FeSi-type ruthenium monosilicide (P213), Mn_i | r2SCAN with HSE06 band edges (remark: an unsure finite-size correction; a lower state may be missing; spin-orbit coupling matters here, and is left out; less sure for a partly filled d or f shell; a charge may not be stable; this method missed its lab check) | acceptor ionization energy (0/−1) 0.55 eV | E_CBM - E(0/−1) 0.19 eV
the reactant complex of the gas-phase protolysis SiF4 + (CH3)2NNH2 → SiF3NHN(CH3)2 + HF, singlet | PW6B95-D3(BJ)//ωB97X-D3(BJ) (remark: not checked against measurements) | enthalpy relative to the separated reactants at 298 K -50.5 kJ/mol
surface reaction SiH2Cl2* → SiHCl2* + H* over CoSi(100) (Co/Si termination) at an iPr-dad coverage of 0.6 per nm², 1.56 nm² cell, iPr-dad: 1,4-diisopropyl-1,4-diazabutadiene | rev-vdW-DF2 (remark: this method missed its lab check on clean surfaces' barriers; the clean surface's value is doubtful; the clean surface's cell may differ in width) | difference in gas-referenced transition-state energy between the covered and clean surfaces (covered − clean) -0.27 eV
amorphous In-Ga-Zn oxide (In:Ga:Zn = 5:1:6), O atom (neighbours Zn at 2.00 Å (which has 4 O), Zn at 2.02 Å (4 O), In at 2.20 Å (6 O), In at 2.50 Å (5 O)), defect-free, quenched sample 6, 1 eV broadening, energy scale calibrated to ZnO's measured peak | r2SCAN with half a core hole (remark: such values missed their lab check; a learned potential made the glass) | leading-edge position of the O K-edge XAS at σ_abs = 0.25 Mb 531.31 eV | intensity-weighted mean energy of the O K-edge absorption (528–548 eV) 538.02 eV | 1st peak energy in O K-XANES (of 3 peaks) 534.5 eV | photon energy of O K-edge absorption peak 2 of 3 536.9 eV | O K-edge XAS peak energy E_peak (3rd of 3) 545.1 eV